SevenNet-0 (machine-learned potential) predicts that Ga2Al3N3P2 [R3m] has an elastic constant C44 of 30.43 GPa, a Poisson's ratio (Hill average) of 0.327, a Vickers hardness (empirical estimate) of 4.994 GPa, a longitudinal speed of sound in a polycrystal of 5.837 km/s, a transverse speed of sound in a polycrystal of 2.960 km/s and an elastic Debye temperature of 407.2 K.
MACE-MPA-0 (machine-learned potential) gives Hf5ZrS3 [R3] an elastic constant C44 of 81.42 GPa, a Poisson's ratio (Hill average) of 0.289, a longitudinal speed of sound in a polycrystal of 4.697 km/s, a transverse speed of sound in a polycrystal of 2.557 km/s and an elastic Debye temperature of 316.8 K.
HSE gives BaAu3Ni2 [P6/mmm, no. 191] an elastic constant C44 of 51.01 GPa, a Poisson's ratio (Hill average) of 0.318, a longitudinal speed of sound in a polycrystal of 3.599 km/s, a transverse speed of sound in a polycrystal of 1.861 km/s and an elastic Debye temperature of 231.9 K.
SevenNet-0 (machine-learned potential) gives CeCuPb [P6_3/mmc, no. 194] an elastic constant C44 of 22.73 GPa, a Poisson's ratio (Hill average) of 0.359, a longitudinal speed of sound in a polycrystal of 2.811 km/s, a transverse speed of sound in a polycrystal of 1.318 km/s and an elastic Debye temperature of 152.3 K.
MACE-MPA-0 (machine-learned potential) predicts that HfNb3O8 [R-3m, no. 166] has an elastic constant C44 of 122.2 GPa, a Poisson's ratio (Hill average) of 0.377, a longitudinal speed of sound in a polycrystal of 7.108 km/s, a transverse speed of sound in a polycrystal of 3.160 km/s and an elastic Debye temperature of 480.8 K.
MACE-MPA-0 (machine-learned potential) predicts that AgSc2CSn [P4/mmm, no. 123] (on the lattice of MgSc2CSn) has an elastic constant C44 of 61.50 GPa, a Poisson's ratio (Hill average) of 0.235, a longitudinal speed of sound in a polycrystal of 5.589 km/s, a transverse speed of sound in a polycrystal of 3.291 km/s and an elastic Debye temperature of 415.2 K.
SevenNet-0+D3(BJ) (machine-learned potential) predicts that Sr2Ca2AsBiO [I4mm, no. 107] has an elastic constant C44 of 14.67 GPa, a Poisson's ratio (Hill average) of 0.314, a longitudinal speed of sound in a polycrystal of 3.699 km/s, a transverse speed of sound in a polycrystal of 1.925 km/s and an elastic Debye temperature of 215.4 K.
MACE-MPA-0 (machine-learned potential) gives Cu8Ga [I4/mmm, no. 139] an elastic constant C44 of 73.73 GPa, a Poisson's ratio (Hill average) of 0.346, a longitudinal speed of sound in a polycrystal of 4.587 km/s, a transverse speed of sound in a polycrystal of 2.223 km/s and an elastic Debye temperature of 322.2 K.